DFT results

DFT (r2SCAN) gives an O atom (bonded to 2 In, 1 Ga and 1 Zn; to 1 In, 1 Ga and 1 Zn without the defect; 2.72 Å from the defect) at interstitial H (charge -1; as H on metal; nearest metals Zn at 1.8 Å, In at 1.8 Å, In at 2.6 Å, In at 3.2 Å and Ga at 3.3 Å) in amorphous InGaZnO4 (remark: not checked against measurements; a learned potential made the glass; usually not the lowest form at this charge; includes a lasting rearrangement of the glass; without the cell's charged background, about 0.2 eV higher per unit of positive charge; with the core hole its sign may differ) an initial-state O 1s core-level binding energy shift relative to the O average in the defect-free film of -0.27 eV and an initial-state oxygen 1s core-electron binding energy minus that of the same atom without the defect of -0.32 eV. a collision-limit estimate on CCSD(T)//PBE0-D3(BJ) predicts that the gas-phase reaction Li(NEt2) → Li + NEt2 (remark: not checked against measurements) has a common logarithm of an upper bound on the high-pressure-limit rate constant in s⁻¹ at 200 °C of -11.6, a common logarithm of an upper bound on the high-pressure-limit rate constant in s⁻¹ at 300 °C of -6.7 and a common logarithm of an upper bound on the high-pressure-limit rate constant in s⁻¹ at 400 °C of -3.2. DFT (r2SCAN) predicts that a Ga atom (bonded to 5 O; 2.79 Å from the defect) at interstitial H (charge -1; as a hydroxyl; nearest metals In at 2.6 Å, In at 2.6 Å, In at 2.7 Å, Ga at 2.8 Å and Ga at 2.9 Å) in a-In-Ga-O (cation ratio In:Ga = 3:1) (remark: such values missed their lab check; a learned potential made the glass; it may ionize in a larger cell; metals trap two of the electrons, and in HSE06 such forms are almost never as stable as charge +1) has a ⁷¹Ga C_Q of 10.7 MHz and an EFG asymmetry parameter η of 0.87. r2SCAN with semicore states predicts that an O atom (bonded to 1 Ga and 3 Zn at 1.84 to 2.11 Å) in amorphous mixed oxide of indium, gallium and zinc in the atomic proportions 2:1:3 (quenched sample no. 2, free of defects) (remark: such values missed their lab check; a learned potential made the glass) has a ¹⁷O NMR quadrupolar coupling parameter C_Q of -2.61 MHz. ωB97M-V/C-PCM//B3LYP-D4 predicts that B-N bond breaking by F⁻(aq) in SiBN modeled as a B(OH)2-NHSiH3 cluster (1 M etchant, 3 more waters treated explicitly, associative channel) (remark: this method missed its lab check) has a G_rel of the reactant complex (RC) at 25 °C, with the infinitely separated reactants set to zero of 13.7 kJ mol⁻¹, a G(TS1) − G(separated reactants) for B–F formation at 25 °C of 61.1 kJ mol⁻¹, a free energy of intermediate 1 (adduct) at 25 °C with respect to the separated reactants of 35.9 kJ mol⁻¹, a Gibbs energy ΔG of the 2nd intermediate (addition complex) relative to the infinitely separated reactants at 25 °C of 67.4 kJ mol⁻¹, a free energy of the H-transfer transition state TS3 relative to the isolated reactants at 25 °C of 75.4 kJ mol⁻¹ and a Gibbs energy ΔG at 25 °C of the third intermediate (an adduct) referenced to infinitely separated reactants of 73.7 kJ mol⁻¹. PBE0-D3(BJ)//ωB97X-D3(BJ) predicts that gaseous Hf(NCO)⁺ (singlet, cation of: (isocyanato)hafnium) has an electronic energy difference (triplet minus singlet) of 0.23 eV. RPBE//rev-vdW-DF2 predicts that the reaction cyclo[CH(O)CHCHCHCH]* → cyclo[CCHCH(O)CHCH]* + H* on Ru(10-11) (remark: not checked against measurements) has a reaction energy with each species adsorbed separately of -0.05 eV. hybrid DFT (HSE06) predicts that a tungsten-for-boron substitution (W_B) in c-BN (zero net charge, N↑ − N↓ = 1) (remark: from a small supercell, whose images affect the defect strongly) has a W–N distance to the 2 nearest N neighbors of 1.85 Å and a distance from W to each of its 3rd to 4th closest N neighbors of 1.93 Å. ωB97M-V/C-PCM//B3LYP-D4 predicts that the aqueous cleavage of the Ge-S bond of Ge(OH)3-SGeH3 (a cluster model of sulfur-passivated germanium) by H3PO4 (1 M etchant, 3 more waters treated explicitly, associative channel, distinct from the lowest-lying path found) (remark: this method missed its lab check) has an effective activation Gibbs energy at 25 °C (maximum rise above the lowest preceding minimum, reactants included) of 77.5 kJ mol⁻¹. RPBE on r2SCAN geometries predicts that Ag migration by the vacancy mechanism in RuAl (Pm-3m) (on Al's site, paired with a vacancy of Al, rich limits set by the pure elements or spontaneous vacancies, ignoring other compounds) (remark: the same calculation in r2SCAN missed its lab check; a structure wasn't relaxed in its final electronic state; a lower, disordered structure isn't counted; an upper bound; the vacancy wasn't relaxed in its final electronic state; diffusion in real samples may be far faster) has an E_a for diffusion, equilibrium c_v, Ru-rich of 4.92 eV and an E_a for diffusion, equilibrium c_v, Al-rich of 6.19 eV. DFT (r2SCAN) predicts that a carbon–sulfur defect pair (C_O–S_O) in m-HfO2 (charge 0, on the O site with 3 Hf at 2.04 to 2.14 Å and the O site with 4 Hf at 2.14 to 2.25 Å, atom: Hf with 5 O at 2.05 to 2.33 Å, 1 C at 2.18 Å and 1 S at 2.55 Å, 2.2 Å from the defect) has a Hf Bader charge q (ground state) of 2.48 e and a Hf Bader charge variation ΔQ with respect to the perfect lattice of -0.17 e. ωB97M(2)//PBE0-D3(BJ) predicts that the gas-phase reaction GaMe2Cl + H2O → GaMeCl(OH) + CH4 (remark: not checked against measurements; the barrier from the reactants' complex may be much higher) has a Δ‡H (one step, 298 K, from separated reactants) of 61.5 kJ mol⁻¹. RPBE on rescaled PBEsol geometries gives the non-close-packed step running along [11-2] on the (111) surface of NiSi2 (fluorite structure, unreconstructed, terrace ending in a whole Si-Ni-Si layer, one layer high, from the vicinal (021) surface with terraces 3.8 Å wide, third lowest-energy edge termination in PBEsol at midway chemical potentials, whose least coordinated atom is Si with 4 neighbours, stoichiometric) (remark: the same calculation in r2SCAN+rVV10 missed its lab check) an E_step per period along the step of 1220 meV and an E_step per unit length of 181.9 meV/Å. LAK on r2SCAN geometries predicts that a Ga atom (bonded to 5 O; 3.88 Å from the defect) at an O vacancy holding two H (charge +2; as one H on metal and a hydroxyl; the missing O was bonded to 2 Ga and 2 Zn; nearest metals Ga at 1.8 Å, Zn at 2.2 Å, Ga at 2.3 Å, Zn at 2.5 Å and Ga at 3.2 Å) in a-Ga-Zn-O (cation ratio Ga:Zn = 5:1) (remark: such values missed their lab check; a learned potential made the glass) has a ⁷¹Ga C_Q of 20.3 MHz. transition-state theory on optB88-vdW//r2SCAN+rVV10 predicts that the reaction O-H* + MoO2Cl2 → O-MoO2Cl* + HCl on wurtzite CoO(0001) with 5.7 bridging OH per nm² (a model of cobalt's native oxide) (1.40 nm² cell, gas at 10 Pa) (remark: r2SCAN+rVV10 missed its lab check on sticking probabilities; a lower path may exist; a structure isn't fully relaxed; other bonds change too; this method nearly closes the oxide's gap) has a log10 of the reactive sticking coefficient at 250 °C of 0.0. LAK on r2SCAN geometries gives an O atom (bonded to 3 In and 1 Zn at 1.97 to 2.43 Å) in amorphous mixed oxide of indium, gallium and zinc in the atomic proportions 4:1:1 (quenched sample no. 1, free of defects) (remark: such values missed their lab check; a learned potential made the glass) a ¹⁷O NMR quadrupolar coupling parameter C_Q of 1.44 MHz.